[r2SCAN+rVV10] indium gallium sulfide InGaS2 [R3m], two-dimensional (2D) nanosheet, thickness of 3 layers: calculated smallest direct gap = 1.440 eV
[PBE] PbGeSSe(100) surface [Pmn21], t_film = 8.0 Å: calculated smallest direct gap = 0.901 eV
[PBEsol] LiAuF6 [R-3]: calculated smallest direct gap = 2.046 eV
[HSE06@PBE] SnCO4(100) surface [I-4], t_film = 7.3 Å: calculated smallest direct gap = 4.277 eV